ordered Sr1.5Ca0.5SnO4 [Pm, monoclinic] by vdW-DF3-opt1 => alloy formation enthalpy from the Pbam parent compounds Ca2SnO4 and Sr2SnO4 6.543 meV atom⁻¹